Calculated properties

Compound	Symmetry	Case	Functional	Remark	Ionization potential [eV]
Ca3Se4Sn(110)	P4/mmm, no. 123	film 14.7 angstroms in thickness	HSE03	-	3.97
HfO4V(001)	P21/c, no. 14	film 9.7 angstroms in thickness	HSE06	-	6.89
Ge2O3	-	neutral vacancy on the germanium sublattice (V_Ge) (3-fold site) in a sheet, 30-site supercell	LAK	-	6.48
MoSSe	R3m, no. 160	isolated sheet, 4L	r2SCAN+D3(BJ)	doubtful	4.63
TaMoReSe6	Cm	sheet, 2 layers	BEEF-vdW	-	5.33
Pb3S3SeSn(11-20)	R3m, no. 160	film 10.4 angstroms in thickness	SG4	doubtful: the cell's symmetry or starting geometry may have kept it from a lower structure	4.35
LiCN4H2O	P-1, no. 2	isolated sheet, 1 monolayer	r2SCAN+D3(BJ)	-	5.95
B2O6U	C2, no. 5	isolated sheet, 3L	r2SCAN+D3(BJ)	-	8.28
Hf3S4Se4Ti	Cm, no. 8	isolated sheet, 1 monolayer	HSE03	-	6.10
MnO6SrTe(11-20)	P312, no. 149	film 5.1 angstroms in thickness	HSE06	-	7.68
chalcopyrite MgSb2Sn(110)	-	film 4.6 angstroms in thickness	HISS	-	5.68
CsFH2Na2(010)	Immm, no. 71	film 6.9 angstroms in thickness	HISS+SOC	-	5.05